PBEsol on HSE06 geometries gives Ge on Al's site next to interstitial N in wurtzite AlN in P63mc (charge -1, spin 1/2, about Cs symmetry, nucleus: N with 4 Al at 1.87 to 1.90 Å, 3.24 Å from the atom with the most spin) (remark: this charge is never the stable one) an isotropic ¹⁴N hyperfine coupling a of 9.32 MHz, an axial ¹⁴N hyperfine coupling b (A∥ = a + 2b) of 1.00 MHz, a quadrupole coupling eQVzz/h of ¹⁴N of -0.14 MHz and a net spin on the atom (in its Voronoi cell) of 0.027 electrons.

PBEsol on r²SCAN geometries predicts that a Ta_Mo center in MoP in P-6m2, No. 187 (remark: not checked against measurements) has a solution energy (against bulk Ta and bulk Mo) of -0.30 eV.

binary-encounter-Bethe (BEB) theory on G0W0 levels//ωB97X-D3(BJ) gives gaseous BF3 (name: boron trifluoride) (remark: not checked against measurements) an electron-impact ionization rate coefficient (Maxwellian electrons, kT = 2 eV) of 5.2e-18 m³/s, an electron-impact ionization rate coefficient (Maxwellian electrons, kT = 3 eV) of 1.2e-16 m³/s, an electron-impact ionization rate coefficient (Maxwellian electrons, kT = 5 eV) of 1.8e-15 m³/s and an electron-impact ionization rate coefficient (Maxwellian electrons, kT = 10 eV) of 1.7e-14 m³/s.

r²SCAN on HSE06 geometries gives Al on C's site next to B on C's site in C in Fd-3m (charge +1, spin 1/2, about Cs symmetry, nucleus: C with 4 C at 1.50 to 1.55 Å, 1.5 Å from the atom with the most spin) (remark: probably depends on the cell's size; in a test radical the isotropic part was over 25% off the all-electron value) an isotropic ¹³C hyperfine coupling a of -5.78 MHz and an axial ¹³C hyperfine coupling b (A∥ = a + 2b) of 2.17 MHz.

PBEsol on HSE06 geometries gives Au on Ga's site in β-Ga2O3 in C2/m (charge -1, spin 1/2, on the Ga site with 6 O at a mean 2.00 Å, about C1 symmetry, nucleus: Au with 5 O at 2.09 to 2.42 Å, part of the defect and with the most spin) (remark: transition-metal guests' couplings missed their lab check; the orbital term is left out, and may be large) an isotropic ¹⁹⁷Au hyperfine coupling a of -121 MHz and an axial ¹⁹⁷Au hyperfine coupling b (A∥ = a + 2b) of -23.7 MHz.

LAK on r²SCAN geometries predicts that a Ga atom (bonded to 5 O; 3.81 Å from the defect) at an O vacancy holding two H (charge +2; as one H on metal and a hydroxyl; the missing O was bonded to 2 Ga and 2 Zn; nearest metals Zn at 1.5 Å, Ga at 1.9 Å, Zn at 2.2 Å, Ga at 2.3 Å and Ga at 3.3 Å) in amorphous In-Ga-Zn oxide (In:Ga:Zn = 1:3:2) (remark: such values missed their lab check; a learned potential made the glass) has a quadrupole coupling C_Q of ⁷¹Ga of -20.7 MHz.

transition-state theory on r²SCAN+rVV10 gives the reaction Si-O + H2 → Si-H + H-O of one molecule with one Si-O bond in amorphous SiO2 of low density (at one 1.64 Å bond picked for a low product, with the attacked Si bonded to 4 O, and the leaving O to 2 Si at an angle of 134° to the bond) (remark: not checked against measurements; the glass is a bond-switching model; no tunnelling or back reaction) a log10 of the prefactor in s⁻¹ (including the zero-point term, 900 °C) of 9.5.

DD-PBE0 on HSE06 geometries predicts that a Pt_Zr center in monoclinic ZrO2 (charge +1, spin 1/2, about C1 symmetry, nucleus: Zr with 7 O at 2.04 to 2.34 Å, 2.34 Å from the atom with the most spin) (remark: hardly checked against measurements for such a metal; the isotropic part is numerically unsure by about 3 MHz; the isotropic part lacks core polarization) has an isotropic ⁹¹Zr hyperfine coupling a of 5.11 MHz.

r²SCAN+rVV10 predicts that an intact Si-Si bond near the interface of SiO2 atop strain-relaxed Si0.25Ge0.75(001) (0.7 Å into the Si0.25Ge0.75 from interface 2, total charge 0, reaction: Si-Si + NH3 → Si-NH2 + H-Si) (remark: one path at one site in one model; an end point may not be fully relaxed; not checked against measurements) has an energy of the transition state relative to the neutral site alone and NH3 in the gas of 2.08 eV and an energy of the final state relative to the neutral site alone and NH3 in the gas of -0.02 eV.

r2SCAN predicts that an O atom (bonded to 3 In and 1 Ga; to 3 In and 1 Zn without the defect; 2.94 Å from the defect) at interstitial H (charge -1; as a hydroxyl; nearest metals In at 2.3 Å, Zn at 2.3 Å, Zn at 2.6 Å, In at 2.7 Å and In at 2.8 Å) in amorphous oxide with a metal composition of In:Ga:Zn = 3:1:1 (remark: not checked against measurements; a learned potential made the glass; it may ionize in a larger cell; metals trap two of the electrons, and in HSE06 such forms are almost never as stable as charge +1; without the cell's charged background, about 0.2 eV higher per unit of positive charge; with the core hole its sign may differ) has an initial-state O 1s binding-energy shift (relative to its element's mean in the defect-free film) of 0.39 eV and an initial-state O 1s binding-energy shift (relative to the same atom without the defect) of -0.11 eV.

finite-field PBEsol predicts that those unreacted O-H bonds that were held in place (12 per cell) around the step O-H* + O-MoF5* → (O)2MoF4* + HF (earlier: MoF6 binds at O-H and loses F as HF) on OH-terminated α-Al2O3(0001) with 15.3 bridging OH nm⁻² (computational cell 1.4 nm² in area) (remark: not checked against measurements; each bond is taken as a local mode) has a summed infrared intensity of their stretches (before the step, field normal to the surface) of 77 km/mol.

RPBE//rev-vdW-DF2 predicts that Al(CH3)2 on Al-terminated Al3Ti(110) with 17.1 preadsorbed Al atoms per nm² (slab area 1.4 × 10⁻¹⁴ cm² per cell) (remark: the same calculation in rev-vdW-DF2 missed its lab check on clean surfaces; an adsorbed state may be short-lived) has a change in adsorption energy from the clean surface (positive if weaker) of 0.25 eV.

rev-vdW-DF2 predicts that SiHI2 adsorbed on Si-terminated tetragonal MoSi2(112) precovered with 1.8 C6H6 per nm² (1.65 nm² cell) (remark: this method missed its lab check on clean surfaces) has a formation energy (against HI(g), SiH4(g) and H2(g)) of -2.59 eV.

r2SCAN gives the (Y_Ti–Al_Ti) defect complex in anatase TiO2 in I4_1/amd, No. 141 (charge-state-specific ground-state geometry) (remark: not checked against measurements) a lowest principal value of the elastic dipole (positive if it expands the crystal) (charge 0) of 10.7 eV, a middle principal value of the elastic dipole (positive if it expands the crystal) (charge 0) of 17.8 eV and a highest principal value of the elastic dipole (positive if it expands the crystal) (charge 0) of 19.5 eV.

r²SCAN with HSE06 band edges gives interstitial Li in Aurivillius-phase SrBi2Ta2O9 in Cmc21 (in the growth that favours it most, with chemical potentials relative to the elements of -2.27 eV for Li) (remark: a lower state may be missing; not checked against measurements) a formation energy with Fermi level at valence band top (charge +1) of -1.65 eV and a formation energy with Fermi level in mid gap of 0.23 eV.

r2SCAN gives an O atom (bonded to 1 In, 1 Ga and 1 Zn; 3.70 Å from the defect) at an O vacancy (charge +2; the missing O was bonded to 2 In and 1 Zn; nearest metals Zn at 1.9 Å, In at 1.9 Å, In at 2.3 Å, In at 3.1 Å and In at 3.2 Å) in amorphous oxide with a metal composition of In:Ga:Zn = 4:1:1 (remark: such values missed their lab check; a learned potential made the glass) a quadrupole coupling C_Q of ¹⁷O of -3.62 MHz and a field-gradient asymmetry η of 0.68.